1. Zn7MgS5Se3 (space group P3m1, trigonal), neutral antisite S on the Se sublattice (site 3 of 3), pure-element reservoirs, 48-atom supercell: N12 (remark: doubtful: it includes the strain energy of another functional's geometry) E_f -0.23 eV
2. NbKRb2O4 (space group I-42m, tetragonal), Ba substitutional on K, site fraction 1/4: r²SCAN substitution energy E_sub -0.23 eV
3. GaIn2Co4Ru (space group I4mm, tetragonal): GGA-PBEsol mean density of states in a window of roughly ±0.4 eV centred on EF 0.929 states/eV per atom, spin polarization P close to the Fermi level -20.49 %, max. atomic spin moment ms 1.257 μB, energy relative to the composition-weighted average of RuCo4Ga3 and RuCo4In3 in their P4/mmm forms 39.52 meV/atom
4. Zn2Ru2CaB (space group P4/mmm, tetragonal): HISS mean density of states in a window of roughly ±0.4 eV centred on EF 0.413 states/eV per atom
5. Ru2YbP2 (space group I4/mmm, tetragonal), neutral antisite Ru on the Yb sublattice, pure-element reservoirs, 25-atom supercell: r²SCAN (remark: doubtful) E_f 4.07 eV
6. Hf2PdSb3 (space group P-4m2), Zn substituting for Pd, 1 in 4: r²SCAN substitution energy E_sub 0.41 eV
7. GaNi2Y2 (space group Immm, orthorhombic), (1 0 0) surface plane, 4.1 Å slab: r²SCAN surface formation energy 1.36 J m⁻²
8. InCrS3, P substituting for S (next to 1 Cr and 2 In) in a sheet, 1 in 12: HSE06 (remark: doubtful) ionization energy 6.40 eV
9. Hf2PtSe4Te2 (space group Cm): optB88-vdW (remark: doubtful: the gap is so narrow that the bands may be inverted) effective mass of electrons 1.38 m_0
10. Ti2V2Si2C (space group Cm): MACE-MPA-0 (machine-learned potential) atomic volume 13.1 Å³/atom
11. Al4GaP2Sb3 (space group Cm, monoclinic): OFR2 reciprocal of the direction-averaged inverse hole effective mass 0.226 m_0
12. Ru2SrBGe2 (space group P4/mmm, tetragonal), neutral vacant B site, pure-element reservoirs, 24-atom supercell: GGA-PBEsol E_f -0.56 eV
13. Al2Co5Ti3 (space group P4/mmm, tetragonal): GGA-PBEsol magnetization M 0.23 Bohr magnetons per atom
14. GaInSe3 (space group Cc, monoclinic), (0 1 0) surface plane, 17.9 Å slab: SOGGA (remark: doubtful: it includes the strain energy of another functional's geometry) surface formation energy 0.29 J m⁻²
15. Cu2La2O5 (space group Pbam, orthorhombic), (0 1 0) surface plane, 5.2 Å slab: HSE06 mean density of states in a window of roughly ±0.2 eV centred on EF 0.196 states/eV per atom
16. Pd3Pt2Ba8 (space group C2/m, monoclinic), neutral vacant Pd site (site 1 of 2), simulation box of 26 atoms: r²SCAN mean radial shift ⟨Δr⟩ of the defect's first neighbours (negative if inward) 0.119 Å, displacement d_max of the most displaced host atom 0.130 Å
17. PdAg3 (space group P63/mmc), Zn substituting for Ag, 1 in 18: PET-OMat-S (machine-learned potential) substitution energy E_sub -0.55 eV
18. BaPb2C2O6F2 (space group R-3m), sheet, 1 layer: HSE06 ionization energy 6.14 eV
19. AlFe4VSi2 (space group R-3m, rhombohedral), (11-20) surface plane, 7.8 Å slab: GGA-PBEsol (remark: doubtful) computed band gap 0.00 eV
20. Ni3Al (space group P63/mmc), neutral Ni vacancy, 24-atom cell: HSE06 (remark: doubtful) net spin magnetization integrated over the cell 6.263 μB
21. ZnAgPd2 (space group Fm-3m, cubic), neutral antisite Pd on the Ag sublattice, pure-element reservoirs, 32-atom supercell: r2SCAN+SOC E_f 0.02 eV
22. ZnInPS (space group R3m), (11-20) surface, 12.0 Å film: HISS (remark: doubtful: it includes the strain energy of another functional's geometry) surface formation energy 0.58 J m⁻²
23. TiWO4 (space group I41md, tetragonal), (1 1 0) surface plane, 7.1 Å slab: HSE06 (remark: doubtful: it includes the strain energy of another functional's geometry) surface formation energy 0.78 J m⁻²
24. Ti2Ge (space group I4/mcm, tetragonal): r²SCAN mean density of states in a window of roughly ±0.4 eV centred on EF 0.571 states/eV per atom